At the r2SCAN meta-GGA level, a substitutional Si impurity at the Bi site in BiAg4Sb [F-43m] (1 in 4) (remark: doubtful) shows a substitution energy of 0.78 eV.
At the r2SCAN+D3(BJ) level, a neutral Sn self-interstitial in 2H-SnS2 (27-atom cell) shows a maximum host-atom displacement of 0.440 Å.
According to GGA-PBEsol, a substitutional Ta impurity at the Nb site (next to 6 Nb, 5 Si and 4 Ti) in Nb5Ti5Si6 [Amm2] (1 in 10) has a density of states within about 0.4 eV of the Fermi energy of 0.790 states/eV per atom.
At the v2-sregTM level, the (001) surface of Al2NiLu [Cmcm] (13.5 Å film) shows a density of states within about 0.2 eV of the Fermi energy of 0.548 states/eV per atom.
According to MS-B86bl, TaGa2Al [I4/mmm] (remark: doubtful: it includes the strain energy of another functional's geometry) has a ΔEf of -0.23 eV/atom.
According to HSE06 hybrid DFT, the (100) surface of GaAl2AsSb2 [I-4m2] (10.6 Å film) has a theoretical band gap Eg of 1.01 eV.
According to r2SCAN meta-GGA, a neutral Se vacancy (site 5 of 5) in ordered W0.75Mo0.25S0.75Se1.25 [P3m1] (36-atom cell, from the pure elements) (remark: doubtful: it includes the strain energy of another functional's geometry) has a formation enthalpy of 2.79 eV.
According to DFT-LDA, an atomically thin sheet of ThOPo [P4/nmm] (2 layers) has an E_vac − E_CBM of 4.68 eV.
According to DFT-LDA, a neutral As vacancy (site 7 of 7) in Ga4Al4As7Sb [Cm] (32-atom cell, from the pure elements) (remark: doubtful: it includes the strain energy of another functional's geometry) has a formation enthalpy of 3.53 eV.
At the vdW-DF-C09 level, ordered Sb2SSe0.5Te1.5 [Cm] shows a mh* (harmonic average over directions) of 0.273 m₀.
According to r2SCAN meta-GGA, Cu substituting for Pt (site 3 of 5) in RuPt12Pd3 [P4/mmm] (1 in 24) has a density of states within about 0.4 eV of the Fermi energy of 1.362 states/eV per atom.
At the GGA-PBEsol level, Ga2Ge2O7 [P2_1/c] shows a θD^el of 461.5 K.
At the GGA-PBEsol level, InAg2Ca [Fm-3m] shows an average volume per atom of 20.8 Å^3/atom.
According to HSE06 hybrid DFT, Sr substituting for Ba (12-fold site) in BaGe3 [I4/mmm] (1 in 8) (remark: doubtful: it includes the strain energy of another functional's geometry) has a substitution energy of 0.27 eV.
At the GGA-PBEsol level, the (100) surface of NbScSi [I4/mmm] (5.7 Å film) shows a density of states within about 0.2 eV of the Fermi energy of 0.960 states/eV per atom.
At the EAM (force field) level, the (0001) surface of Ni9Ti2Zr [R-3m] (6.2 Å film) shows a specific surface energy of 1.76 J/m².
According to HSE06 hybrid DFT, a substitutional Bi impurity at the Pd site in In7Pd3 [Im-3m] (1 in 12) (remark: doubtful) has a substitution energy of 3.13 eV.
At the PET-OMat-S (machine-learned potential) level, InZnAgTe3 [Cm] shows an average volume per atom of 33.2 Å^3/atom.
According to HSE06 hybrid DFT, a substitutional Ag impurity at the In site (site 1 of 3) in In8PdY2 [P4/mmm] (1 in 24) has a density of states within about 0.4 eV of the Fermi energy of 0.310 states/eV per atom.
At the MVS level, ordered Sn0.4Ge0.6S0.2Te0.7Se0.1 [Pm] shows an onset energy of strong light absorption (abs. coeff. 10/μm) of 0.931 eV, a reflectance R at λ = 589 nm of 61.87 %, a n at 589 nm of 4.798, a k at 589 nm of 4.088, a n at 193 nm of 1.310 and a k at 193 nm of 2.101.
According to r2SCAN meta-GGA, NbMoO5 [P4/nmm] has a mass per unit volume of 4.554 g/cm3 and a mean Mo–neighbor distance (4 nearest neighbors) of 1.795 Å.
According to SevenNet-0 (machine-learned potential), MgYHgTl [F-43m] has a lowest zone-center optical phonon frequency (negative if imaginary) of 59.18 cm^-1.
At the r2SCAN meta-GGA level, Ir6NbTi5 [Immm] shows a ΔEf of -0.93 eV/atom.
According to GGA-PBEsol, Ni3IrB2 [C2/m] has a K0 of 263 GPa.
According to GGA-PBEsol, a substitutional C impurity at the Se site in NiY5Se4 [I4/m] (1 in 12) has a density of states within about 0.4 eV of the Fermi energy of 0.604 states/eV per atom.
At the r2SCAN meta-GGA level, a neutral Sc self-interstitial in Sc3As2Te [I4/mmm] (30-atom cell, from the pure elements) shows a formation enthalpy of 3.65 eV.
According to PBEsol+DMFT, the (10-10) surface of Zn6TiSc2 [P6/mmm] (12.8 Å film) has a largest paramagnetic-state d-shell local moment at long times of 0.688 μB, a largest instantaneous d-shell magnetic moment of 1.875 μB and a quasiparticle mass enhancement of 1.247.
At the r2SCAN meta-GGA level, the (101) surface of CuTiGeSi [P4/nmm] (10.0 Å film) shows a specific surface energy of 1.89 J/m².
According to GGA-PBEsol, a substitutional Ag impurity at the Pt site in PtTiBa [P4/nmm] (1 in 8) has a substitution energy of 2.27 eV.
At the GGA-PBEsol level, the (10-11) surface of Gadox (Gd2O2S) (8.9 Å film) shows a maximum local spin moment of 6.855 μB.
At the rVV10 level, ordered HfS0.5Se1.5 [P2/m] shows an average volume per atom of 25.1 Å^3/atom.
At the HSE03 level, the (10-10) surface of Y3NiGa3Sn2 [P-62m] (18.7 Å film) (remark: doubtful: it includes the strain energy of another functional's geometry) shows a specific surface energy of 0.84 J/m².